Calculated properties

- CH₃CH(CH₃)C(CH₃)CH₃(ads) → CH₃C(CH₃)C(CH₃)CH₃(ads) + H(ads) on the Ru(101̄1) surface: rev-vdW-DF2 C-H bond length in the transition state (breaking bond) 1.45 Å, modulus of the imaginary harmonic frequency of the transition structure on a rigid slab 412 cm^-1, Bader charge on the adsorbate in the transition state (net) -0.14 e